Formula  Space group  Case  Method  Remark  Result
alpha-quartz germanium dioxide  #152  B_i migration, path: the lowest for long-range travel, charge +1  PBEsol  not checked against measurements  migration barrier 2.64 eV; migration volume (positive if pressure raises the barrier) -4.2 Å³; slope of the migration barrier with tensile biaxial strain in the (001) plane 54 meV/%; slope of the migration barrier with tensile strain under uniaxial stress along [100] (minimum over orientations) 7 meV/%; slope of the migration barrier with tensile strain under uniaxial stress along [100] (maximum over orientations) 35 meV/%
MnP-type NiSi  Pnma  Pd migration by the vacancy mechanism, path: the lowest for long-range travel, on Ni's site, paired with a vacancy of Ni  RPBE  not checked against measurements  migration barrier 2.33 eV
hexagonal osmium (Os)  #194  Mo diffusion via vacancies, on Os's site, paired with a vacancy of Os  RPBE on r²SCAN geometries  not checked against measurements  migration barrier (within the (001) plane) 2.98 eV; upper bound on the migration barrier (in all three dimensions) 3.13 eV; solute-vacancy binding energy (positive if they attract) -0.01 eV
zincite (zinc oxide)  -  migration of the F_O–V_O pair, path: the lowest for long-range travel within one plane, charge +1  PBEsol  not checked against measurements  migration barrier 2.06 eV
bixbyite indium oxide  -  Mn_i migration, path: the lowest for long-range travel, charge +2  HSE06  not checked against measurements  migration barrier 0.79 eV; migration volume (positive if pressure raises the barrier) 5.5 Å³
Al surface vacancy on CsCl-structured RuAl(100) with Al termination  -  ideal cut, lowest-energy termination  RPBE  the same calculation in r2SCAN missed its lab check on pure metals' adatoms; uses lower magnetic states in which it wasn't relaxed  migration barrier 1.35 eV; activation energy of diffusion, formation plus migration (stoichiometric crystal at 300 °C) 2.50 eV
Si vacancy on the Ca/Si-terminated (001) surface of CrB-type CaSi  -  ideal cut  PBEsol  the same calculation in r2SCAN missed its lab check on pure metals' adatoms; may not be converged with the cell's size; this ideal face wouldn't be stable in equilibrium  migration barrier (along [100]) 1.42 eV; migration barrier (across [100]) 1.42 eV
diamond-cubic germanium  -  H_i migration, path: the lowest for long-range travel, charge -1  r²SCAN  -  migration barrier 0.57 eV
Si vacancy on the Si termination of B20-phase RhSi(111)  -  ideal cut, lowest-energy termination  PBEsol  the same calculation in r2SCAN missed its lab check on pure metals' adatoms; this ideal face wouldn't be stable in equilibrium  migration barrier 1.16 eV; activation energy of diffusion, formation plus migration (stoichiometric crystal at 300 °C) 1.63 eV
hexagonal titanium (Ti)  #194  W diffusion via vacancies, on Ti's site, paired with a vacancy of Ti  PBEsol on r²SCAN geometries  not checked against measurements; a lower path may be missing  migration barrier (within the (001) plane) 0.55 eV; upper bound on the migration barrier (in all three dimensions) 0.59 eV; top of the highest hop in which the guest moves (above the lowest guest-vacancy pair) 0.55 eV
monoclinic hafnium oxide  #14  Al_i migration, path: the lowest for long-range travel within one plane, charge +3  PBEsol  not checked against measurements  migration barrier 2.32 eV; migration volume (positive if pressure raises the barrier) 0.5 Å³; slope of the migration barrier with tensile biaxial strain in the (001) plane -101 meV/%; slope of the migration barrier with tensile strain under uniaxial stress along [100] 61 meV/%
cubic titanium carbide (TiC)  #225  Si diffusion via vacancies, on C's site, paired with a vacancy of C  optB86b-vdW on r²SCAN geometries  not checked against measurements; activation energies built on it missed their lab check  migration barrier (in all three dimensions) 2.25 eV; top of the highest hop in which the guest moves (above the lowest guest-vacancy pair) 1.57 eV
3C-silicon carbide  -  migration of the Ge_Si–V_Si pair, path: the lowest for long-range travel, charge 0  r²SCAN  not checked against measurements  migration barrier 4.69 eV; migration volume (positive if pressure raises the barrier) 10.8 Å³; slope of the migration barrier with tensile biaxial strain in the (001) plane (minimum over orientations) -331 meV/%; slope of the migration barrier with tensile biaxial strain in the (001) plane (maximum over orientations) 34 meV/%; slope of the migration barrier with tensile strain under uniaxial stress along [110] (minimum over orientations) -176 meV/%; slope of the migration barrier with tensile strain under uniaxial stress along [110] (maximum over orientations) 53 meV/%
tetragonal AlTiN2  #141  Ag_i migration, an ordered alloy  optB86b-vdW on r²SCAN geometries  not checked against measurements  migration barrier (in all three dimensions) 1.33 eV; solution energy at the highest saddle (against bulk Ag) 12.83 eV
Zr_ad on Zr-terminated P6/mmm Zr4Al3(10-10)  -  ideal cut, lowest-energy termination  PBEsol  the same calculation in r2SCAN missed its lab check on pure metals' adatoms; its lowest form is Zr on Al's site plus Al adatom  migration barrier (along [001]) 1.42 eV; activation energy of diffusion, formation plus migration (along [001], stoichiometric crystal at 300 °C) 2.19 eV; migration barrier counted from the lowest metastable state on its path (along [001]) 1.29 eV; migration barrier (across [001]) 1.62 eV; activation energy of diffusion, formation plus migration (across [001], stoichiometric crystal at 300 °C) 2.39 eV; migration barrier counted from the lowest metastable state on its path (across [001]) 1.49 eV
diffusion of the O vacancy along the Σ5 (210)[001] symmetric tilt grain boundary in rock-salt MgO  -  charge +2  PBEsol  not checked against measurements; no finite-size charge correction  migration barrier (along [001]) 1.30 eV; migration barrier (along [1-20]) 1.43 eV; migration barrier in the easiest direction minus the bulk's -0.78 eV
diffusion of the interstitial H along the Σ13 (510)[001] symmetric tilt grain boundary in diamond-cubic Si  -  charge +1  r²SCAN  not checked against measurements; no finite-size charge correction  migration barrier (along [001]) 0.90 eV; migration barrier (along [1-50]) 0.92 eV; migration barrier in the easiest direction minus the bulk's 0.42 eV
Ni self-interstitial diffusion along the Σ5(310)[001] symmetric tilt grain boundary of CsCl-type NiAl  -  -  RPBE  not checked against measurements  migration barrier (along [001]) 1.20 eV
orthorhombic AlCu3  #59  Cu_Al–V_Al defect complex, with the a axis shorter than b  PBEsol  the same calculation in r2SCAN missed its lab check on diffusion in compounds; its lowest form is Cu vacancy plus 2 × Cu on Al's site; a lower path may exist  migration barrier (along c) 1.08 eV; activation energy of diffusion, formation plus migration (along c, stoichiometric crystal at 300 °C) 2.82 eV; migration barrier counted from the lowest metastable state on its path (along c) 0.88 eV; saddle-point energy relative to the unreconstructed defect (along c) 0.82 eV
cubic iridium (Ir)  #225  Cu diffusion via vacancies, on Ir's site, paired with a vacancy of Ir  r²SCAN  not checked against measurements  migration barrier (in all three dimensions) 2.34 eV; top of the highest hop in which the guest moves (above the lowest guest-vacancy pair) 0.84 eV; solute-vacancy binding energy (positive if they attract) 0.00 eV
TaC  Fm-3m  Ni migration by the interstitial mechanism  r²SCAN  not checked against measurements  migration barrier (in all three dimensions) 2.55 eV; solution energy at the highest saddle (against bulk Ni) 7.12 eV
cubic AlMo3  #223  Mo_Al–V_Al defect complex  PBEsol  the same calculation in r2SCAN missed its lab check on diffusion in compounds  migration barrier 3.76 eV; activation energy of diffusion, formation plus migration (stoichiometric crystal at 300 °C) 8.23 eV
Si surface vacancy on CuAl2-structured Ta2Si(211) with Si termination  -  ideal cut  r²SCAN  this method missed its lab check on pure metals' adatoms; its lowest form is Ta vacancy plus Ta on Si's site; may include the magnetism of the slab's underside; another, rearranged cut of this plane is lower; this ideal face wouldn't be stable in equilibrium  migration barrier (along [-111]) 2.63 eV; activation energy of diffusion, formation plus migration (along [-111], stoichiometric crystal at 300 °C) 3.86 eV; migration barrier counted from the lowest metastable state on its path (along [-111]) 2.10 eV
sinoite (disilicon dinitride oxide)  -  H_i migration, path: the lowest for long-range travel along one line, charge +1  r²SCAN  not checked against measurements  migration barrier 1.61 eV
zinc-blende gallium phosphide  #216  Li_i migration, path: the lowest for long-range travel, charge +1  HSE06  not checked against measurements  migration barrier 0.65 eV; migration volume (positive if pressure raises the barrier) 2.0 Å³; slope of the migration barrier with tensile biaxial strain in the (001) plane -13 meV/%; slope of the migration barrier with tensile strain under uniaxial stress along [110] (minimum over orientations) -17 meV/%; slope of the migration barrier with tensile strain under uniaxial stress along [110] (maximum over orientations) 4 meV/%
tetragonal titanium trialuminide (TiAl3)  #139  Pd diffusion via vacancies, on Al's site, paired with a vacancy of Al  r²SCAN  not checked against measurements; activation energies built on it missed their lab check  migration barrier (within the (001) plane) 1.46 eV; upper bound on the migration barrier (in all three dimensions) 1.65 eV; top of the highest hop in which the guest moves (above the lowest guest-vacancy pair) 1.46 eV
monoclinic ZrO2  P21/c  Cl migration by the vacancy mechanism, path: the lowest for long-range travel within one plane, on O's site, paired with a vacancy of O, charge +1  PBEsol  not checked against measurements  migration barrier 2.19 eV
Zr monovacancy on the mixed Al–Zr termination of L1_2-type Al3Zr(100)  -  ideal cut, lowest-energy termination  PBEsol  the same calculation in r2SCAN missed its lab check on pure metals' adatoms  migration barrier 2.86 eV; activation energy of diffusion, formation plus migration (stoichiometric crystal at 300 °C) 3.52 eV
alpha-Al2O3  R-3c  In migration by the interstitial mechanism, path: the lowest for long-range travel along one line, charge +1  HSE06  not checked against measurements  migration barrier 1.56 eV
cubic trinickel silicide (Ni3Si)  #221  interstitial Ni  r²SCAN  this method missed its lab check on diffusion in compounds; uses lower magnetic states in which it wasn't relaxed  migration barrier 0.22 eV; activation energy of diffusion, formation plus migration (stoichiometric crystal at 300 °C) 3.82 eV
WC  P-6m2  Cu migration by the interstitial mechanism  optB86b-vdW on r²SCAN geometries  not checked against measurements  migration barrier (within the (001) plane) 3.60 eV; upper bound on the migration barrier (in all three dimensions) 5.51 eV; solution energy at the highest saddle (against bulk Cu) 10.00 eV
tetragonal dimolybdenum nitride (Mo2N)  #141  Ag diffusion via vacancies, on Mo's site, paired with a vacancy of Mo  r²SCAN  not checked against measurements; the host's order may not be its lowest; the perfect host can distort, which makes this less sure; activation energies built on it missed their lab check  migration barrier (in all three dimensions) 3.58 eV; top of the highest hop in which the guest moves (above the lowest guest-vacancy pair) 1.57 eV